DFT results

- c-Si, Mg_Si defect, charge 0, C3v but nearly Td symmetry: r²SCAN Mg–Si separation averaged over 4 neighbours of the defect's magnesium atom (64-site supercell, single-k-point sampling) 2.559 Å, net μ_spin 2 Bohr magnetons